At the r2SCAN level, actinium zinc rhodium oxide (Ac₂ZnRhO₆) (P2₁/c) shows an electron band mass of 11.00 m₀.
According to r2SCAN, calcium platinum hydride (Ca₂PtH₄) (Pmmn) has an elastic modulus c11 of 107 GPa, an elastic modulus c12 of 16.9 GPa, an elastic modulus c13 of 33.6 GPa, an elastic modulus c22 of 102 GPa, an elastic modulus c23 of 17.9 GPa and an elastic modulus c33 of 99.2 GPa.
At the r2SCAN level, Y₅Si₂As₂ (Cmce) shows a free-carrier plasma energy without interband screening of 2.12 eV, a minimum Drude plasma frequency over polarization directions of 1.65 eV, a lowest volume plasmon energy Ep of 15.27 eV, a solar absorptance αs (opaque) of 58 %, a T_lum (film thickness 10 nm) of 34 % and a width of the hyperbolic region of 0.00 eV.
According to r2SCAN+rVV10, Y₅CTe₄ (I4) has a position of the reflectivity dip of 720 nm and a reflectivity at the bottom of the spectral dip of 16 %.
At the r2SCAN level, Tb3Ni6Al2 (Im-3m) shows a volume per atom of 15.9 Å^3/atom.
At the r2SCAN level, SrGa₂Al₂ intermetallic (P4/nmm) shows a free-carrier plasma energy without interband screening of 4.32 eV, a minimum Drude plasma frequency over polarization directions of 1.79 eV, a lowest volume plasmon energy Ep of 12.99 eV, a solar absorptance αs (opaque) of 40 %, a T_lum (film thickness 10 nm) of 15 % and a width of the hyperbolic region of 0.08 eV.
At the r2SCAN level, nickel bismuth telluride (Ni₂BiTe) (P6̄m2) shows an electronic DOS at the Fermi energy of 0.63 per eV per atom.
According to r2SCAN+rVV10, Ba₈As₅Cl (I4̄) has an E above hull of 0.0 meV atom⁻¹, a cohesive energy per atom of 4.04 eV/atom and a theoretical density of 5.15 g/cm³.
According to r2SCAN+rVV10, thallium gallium iodide (TlGa₃I₈) (C2/m) has a 6s-projected electron count per Tl site in the occupied bands of 2.0, an occupied Tl 6s band centre relative to the VBM of -4.53 eV, a 6p-projected electron count per Tl site in the occupied bands of 0.8, a 4s-projected electron count per Ga site in the occupied bands of 1.4, an occupied Ga 4s band centre relative to the VBM of -5.43 eV and a 4p-projected electron count per Ga site in the occupied bands of 1.5.
At the r2SCAN level, LaCu3Al5 (Cmcm) shows a width of the hyperbolic region of 0.00 eV and an avg. Im ε_inter for λ from 800 to 2500 nm of 47.
According to r2SCAN+U+rVV10, V₂Te₂O₇F₂ (P1̄) has an electron effective mass m* (in-plane) of 2.2 m₀, a density of states effective mass for electrons of 2.0 m₀, a Nc at 300 K of 6.9e+19 cm^-3, an energy of the next same-spin conduction band above the lowest conduction band of 0.18 eV, an exchange splitting between the conduction band minima of the two spin channels of 0.50 eV and an effective mass (holes) of 12 m₀.
At the r2SCAN shifted to the HSE06 gap level, AgBF₄ (Pnma) shows a long-wavelength refractive index of 1.48, a high-frequency dielectric constant of 2.20, an index of refraction at 589 nm of 1.49, a birefringence in the long-wavelength limit of 0.002, a double refraction for 589 nm light of 0.002 and an Abbe number Vd of 100.
According to r2SCAN+rVV10, Hf₂PS₂ (R3̄m) has a shear modulus G of 33.7 GPa, a Young's modulus of 83.5 GPa, a Poisson's ratio (μ) of 0.24, a theoretical density of 7.36 g/cm³, a bulk modulus of 44.4 GPa and a universal anisotropic index of 3.8.
At the r2SCAN+rVV10 shifted to the HSE06 gap level, gold protactinium chloride (AuPaCl₆) (P1̄) shows a lowest photon energy with direct absorption coefficient α_dir ≥ 1 μm⁻¹ of 3.24 eV, a calculated onset–gap separation (E_onset − E_gap) of 0.00 eV, a lowest photon energy with direct absorption coefficient α_dir ≥ 10 μm⁻¹ of 3.52 eV, a direct contribution to the absorption coefficient at 589 nm of 0.00 per μm and an ideal solar conversion efficiency of a 0.5 micron thick PV cell without phonon-assisted absorption of 2.5 %.
According to r2SCAN, La₃Ni₈In intermetallic (R3m) has a free-carrier plasma energy without interband screening of 2.23 eV, a minimum Drude plasma frequency over polarization directions of 1.65 eV, a lowest volume plasmon energy Ep of 12.78 eV, a solar absorptance αs (opaque) of 41 %, a T_lum (film thickness 10 nm) of 20 % and a width of the hyperbolic region of 0.00 eV.
According to r2SCAN, LaIr2Ga3 (Cmcm) has a mean net atomic charge of La from Bader analysis of 1.53 e, a mean net atomic charge of Ir from Bader analysis of -1.18 e and a mean net atomic charge of Ga from Bader analysis of 0.27 e.
According to r2SCAN+rVV10, RbMgScBr6 (P-31c) has a Mg quadrupolar coupling magnitude of 0.251 MHz, a Mg NQR frequency ν_NQR (highest line) of 0.075 MHz, an EFG Vzz (Sc) of -0.12 ×10²¹ V/m², an EFG asymmetry parameter η at the Sc site of 0.00, a Sc quadrupolar coupling magnitude of 0.638 MHz and a Sc NQR frequency ν_NQR (highest line) of 0.137 MHz.
At the r2SCAN+rVV10 level, Ag₄IBr₃ (Pmn2₁) shows a mean net atomic charge of Ag from Bader analysis of 0.45 e, a mean net atomic charge of I from Bader analysis of -0.32 e and a mean net atomic charge of Br from Bader analysis of -0.49 e.
At the r2SCAN+rVV10 level, Mg₂In₅Bi₅ intermetallic (C2/m) shows a mean net atomic charge of Mg from Bader analysis of 1.46 e, a mean net atomic charge of In from Bader analysis of 0.20 e and a mean net atomic charge of Bi from Bader analysis of -0.79 e.
At the r2SCAN level, Ca₂Pt₃Zn intermetallic (R3̄m) shows a resistivity–mean free path product along the worst axis of 22.9 ×10⁻¹⁶ Ω m².
At the r2SCAN level, LaY₆Sc₂ intermetallic (P6̄2m) shows a bare plasma frequency ωpl of 2.00 eV, an rms Fermi velocity ⟨v_F²⟩^(1/2) of 1.96 ×10⁵ m/s, a λ × ρ0 of 26.8 ×10⁻¹⁶ Ω m², a minimum plasma frequency of 1.31 eV, a maximum Drude plasma frequency of 2.93 eV and a ρ0λ along the best axis of 13.8 ×10⁻¹⁶ Ω m².
At the r2SCAN+rVV10 shifted to the HSE06 gap level, KTlS (P21/m) shows a calculated onset–gap separation (E_onset − E_gap) of 0.26 eV, a lowest photon energy with direct absorption coefficient α_dir ≥ 10 μm⁻¹ of 3.05 eV, a direct contribution to the absorption coefficient at 589 nm of 0.00 per μm and an ideal solar conversion efficiency of a 0.5 micron thick PV cell without phonon-assisted absorption of 11.6 %.
According to r2SCAN, Sc₅TiAg₄ intermetallic (P4/mmm) has a magnetization M of 0.00 μ_B/atom.
According to r2SCAN+rVV10, PtBr3 (R-3) has an elastic modulus c11 of 38.7 GPa, an elastic modulus c12 of 12.6 GPa, an elastic modulus c13 of 16.4 GPa, an elastic modulus c33 of 49.3 GPa, an elastic modulus c44 of 16.2 GPa and an elastic modulus c14 of -0.1 GPa.